We ran LAK on r2SCAN geometries on an O atom (bonded to 2 In and 2 Zn at 1.97 to 2.18 Å) in amorphous InGaZnO4 (cooled at 3 K/ps) (defect-free, quenched sample 3) (remark: such values missed their lab check; a learned potential made the glass) and found that its ¹⁷O quadrupolar coupling constant C_Q is -1.84 MHz.